DFT results

Formula, Space group, Method, Result, expt.
tetragonal Al4Cu5W, "P4/mmm, tetragonal", r²SCAN, calculated density 7.820 g/cm^3; mean nearest-neighbour (NN) spacing 2.545 Å; cell length a 2.843 Å; c-axis lattice parameter 16.02 Å; average distance from the Cu site to its 8 nearest neighbors 2.571 Å, -
rhombohedral TiBaO3, "R-3, rhombohedral", r²SCAN, calculated density 5.383 g/cm^3; mean nearest-neighbour (NN) spacing 2.048 Å; cell length a 5.435 Å; c-axis lattice parameter 16.87 Å; mean Ba–neighbor distance (6 nearest neighbors) 2.707 Å, TiBaO3 (P4mm): density 6 g/cm³ (300 K)
monoclinic Sc3In2YO6, "C2/m, monoclinic", r²SCAN, calculated density 4.834 g/cm^3; mean nearest-neighbour (NN) spacing 2.089 Å; cell length a 5.942 Å; b lattice parameter 10.30 Å; c-axis lattice parameter 6.480 Å; lattice angle β of the conventional cell 107.8 °, -
tetragonal Sb, "P4/mmm, tetragonal", PBEsol, calculated density 7.050 g/cm^3; mean nearest-neighbour (NN) spacing 3.040 Å; cell length a 3.071 Å; c-axis lattice parameter 3.040 Å; mean first-shell distance at the Sb site 3.601 Å, "Sb (A7, R-3m): density 6.62 g/cm³"
antiperovskite K3OBr, -, r²SCAN, calculated density 2.522 g/cm^3; mean nearest-neighbour (NN) spacing 2.814 Å; cell length a 5.197 Å; average distance from the K site to its 2 nearest neighbors 2.598 Å, -
tetragonal ZnPbCd2Se4, "I-42m, tetragonal", HSE06, calculated density 5.677 g/cm^3; mean nearest-neighbour (NN) spacing 2.588 Å; cell length a 6.304 Å; c-axis lattice parameter 11.97 Å; mean Cd–neighbor distance (4 nearest neighbors) 2.677 Å, -
orthorhombic Sc3Te, "Cmcm, orthorhombic", r²SCAN, calculated density 4.578 g/cm^3; mean nearest-neighbour (NN) spacing 2.945 Å; cell length a 3.747 Å; b lattice parameter 11.33 Å; c-axis lattice parameter 8.968 Å; average distance from the Te site to its 8 nearest neighbors 2.956 Å, -
orthorhombic InCuSTe, "I2_12_12_1, orthorhombic", r²SCAN, calculated density 5.496 g/cm^3; mean nearest-neighbour (NN) spacing 2.450 Å; cell length a 5.865 Å; b lattice parameter 5.912 Å; c-axis lattice parameter 11.78 Å; average distance from the Cu site to its 4 nearest neighbors 2.463 Å, -